When CuAl2-type NiTa2 (on the lattice of Ta2Si) is calculated with PBE, the density of states within about 0.2 eV of the Fermi level is 1.098 states/eV per atom.

When rock-salt ScP [Fm-3m] is calculated with PBEsol, the density of states within about 0.2 eV of the Fermi level is 0.131 states/eV per atom, the shear modulus (Hill average) is 67.18 GPa, the Young's modulus (Hill average) is 166.0 GPa, the elastic constant C11 is 241.8 GPa, the elastic constant C12 is 35.89 GPa and the elastic constant C44 is 50.13 GPa.